r2SCAN+rVV10 shifted to the HSE06 gap predicts that C7H16N8O4S2 [C2] has a long-wavelength refractive index of 1.75, a high-frequency dielectric constant of 3.08, an optical constant n at 589 nm of 1.79, a birefringence Δn at long wavelengths of 0.211, a birefringence (λ = 589 nm) of 0.234 and an Abbe number (νd) of 26.

r2SCAN predicts that Na3Pt4Ge4 [I-43m] has a Ge quadrupolar coupling magnitude of 74.8 MHz and a Ge NQR frequency ν_NQR (highest line) of 12.5 MHz.

r2SCAN+rVV10 gives Na2HgGeBr6 [R3] an electron DOS effective mass of 2.9 mₑ, a conduction band effective density of states Nc at 300 K of 1.3e+20 cm⁻³, a splitting between the lowest and second-lowest conduction bands of 1.65 eV, a hole eff. mass of 8.3 mₑ, a hole DOS effective mass of 13 mₑ and a valence band effective density of states Nv at 300 K of 1.1e+21 cm⁻³.

r2SCAN+rVV10 gives Rb6Ta4S25 [C2/c] a binding energy per atom relative to free atoms (SOC included) of 4.15 eV per atom.

r2SCAN+rVV10 predicts that KSn2I5 [I4/mcm] has a number of electrons in occupied 3p states per K atom of 6.0, a normalized first moment of the occupied K 3p projected density of states about the VBM of -13.19 eV, a number of electrons in occupied 5s states per Sn atom of 1.9, a normalized first moment of the occupied Sn 5s projected density of states about the VBM of -5.34 eV, a number of electrons in occupied 5p states per Sn atom of 1.7 and a number of electrons in occupied 5p states per I atom of 5.3.

r2SCAN+rVV10 predicts that C44H28 [P-1] has a nearest-neighbour bond length d(C–H) of 1.08 Å and a nearest-neighbour C–C distance of 1.37 Å.

HSE06 gives SrEu2PdO5 [P4/mbm] a calculated minimum direct band gap of 2.34 eV.

r2SCAN+U gives quadruple perovskite SmCu3Mn4O12 [Im-3] a shear modulus μ of 109 GPa, a Young's modulus of 280 GPa, a Poisson's ratio of 0.29, a crystal density of 6.49 g/cm3, a bulk modulus B of 218 GPa and a universal elastic anisotropy (AU) of 0.01.